Simulation summary

When Ac2NSeI [C2/m, monoclinic] is calculated with GGA-PBEsol, the conduction-band effective mass is 0.33 m_e.